Calculated properties

Crystal & Space group & System & Theory & net magnetization [μ_B/atom] \\
\hline
trigonal barium cobalt oxide BaCoO$_{2}$ (10$\bar{1}$0) & No. 152 & 11.5 Å film & DFT (PBEsol) & 0.75 \\